Crystal & Case & Method & Remark & Enthalpy at 298 K relative to the separated reactants [kJ/mol] \\
\hline
the product complex of the gas-phase ligand exchange MoOCl4 + In(CH3)3 → MoO(CH3)Cl3 + In(CH3)2Cl & singlet & PBE0-D3(BJ)//ωB97X-D3(BJ) & not checked against measurements & -143.8 \\